{"formula": "scandium indium gallium nitride (Sc3InGa4N8)", "sg": "P1, triclinic", "xc": "PBE", "remark": "doubtful", "directionally averaged hole effective mass (harmonic mean) [m_e]": 1.834}
{"formula": "KAgSiO3", "sg": "C2/c", "xc": "r2SCAN", "remark": "doubtful", "directionally averaged hole effective mass (harmonic mean) [m_e]": 1.379}
{"formula": "Mo2 S2 Se1 Te1", "sg": "Pm, monoclinic", "xc": "PBE", "directionally averaged hole effective mass (harmonic mean) [m_e]": 1.000}
{"formula": "Ge1 O8 Si1 Sn2", "sg": "Pmmm, orthorhombic", "xc": "WC", "directionally averaged hole effective mass (harmonic mean) [m_e]": 1.694}
{"formula": "Al2 I2 P2 Zn1", "sg": "Fmm2, orthorhombic", "xc": "PBE+D3(BJ)", "directionally averaged hole effective mass (harmonic mean) [m_e]": 0.656}
{"formula": "lutetium oxide (Lu2O3)", "sg": "R-3c, rhombohedral", "xc": "rVV10", "directionally averaged hole effective mass (harmonic mean) [m_e]": 1.436}
{"formula": "indium aluminum phosphide (In3Al2P5)", "sg": "R3m, rhombohedral", "xc": "PBEsol", "directionally averaged hole effective mass (harmonic mean) [m_e]": 0.236, "Hill shear modulus [GPa]": 36.58, "modulus of elasticity (Hill average) [GPa]": 94.17, "elastic stiffness c11 [GPa]": 129.2, "elastic stiffness c12 [GPa]": 49.15}
{"formula": "hafnium zirconium titanium oxide (HfZr2TiO8)", "sg": "I-4, tetragonal", "xc": "PBEsol", "directionally averaged hole effective mass (harmonic mean) [m_e]": 1.565}
{"formula": "Hf3 S1 Se5", "sg": "R3, rhombohedral", "xc": "rev-vdW-DF2", "directionally averaged hole effective mass (harmonic mean) [m_e]": 0.303}
{"formula": "Hf2 S1 Se3", "sg": "Pm, monoclinic", "case": "2D slab, number of layers: 3", "xc": "rev-vdW-DF2", "directionally averaged hole effective mass (harmonic mean) [m_e]": 0.190}
{"formula": "scandium indium nitride (ScInN2)", "sg": "P3m1, trigonal", "xc": "PBEsol", "remark": "doubtful", "directionally averaged hole effective mass (harmonic mean) [m_e]": 0.561}
{"formula": "Sc2Ge2S5", "sg": "P-3m1", "xc": "LDA", "directionally averaged hole effective mass (harmonic mean) [m_e]": 0.548}
{"formula": "molybdenum tungsten sulfide (MoW2S6)", "sg": "Cm, monoclinic", "case": "2D slab, number of layers: 2", "xc": "PBE+D3(BJ)", "directionally averaged hole effective mass (harmonic mean) [m_e]": 1.055}
{"formula": "Mo1 S3 Te1 W1", "sg": "Pmn21, orthorhombic", "xc": "vdW-DF2", "directionally averaged hole effective mass (harmonic mean) [m_e]": 0.866}
{"formula": "indium aluminum arsenide (InAl3As4)", "sg": "Amm2, orthorhombic", "xc": "r2SCAN", "directionally averaged hole effective mass (harmonic mean) [m_e]": 0.229}
{"formula": "Zr-Ni-Pd-Sn compound Zr4NiPd3Sn4", "sg": "P-43m, cubic", "xc": "PBE", "directionally averaged hole effective mass (harmonic mean) [m_e]": 0.544, "Hill shear modulus [GPa]": 59.39, "modulus of elasticity (Hill average) [GPa]": 152.8, "ω_max(Γ) of the simulation cell [cm-1]": 209.8, "ZrNiSn–ZrPdSn mixing energy (F-43m endmembers as reference) [meV atom⁻¹]": 6.182, "ν_VRH": 0.286}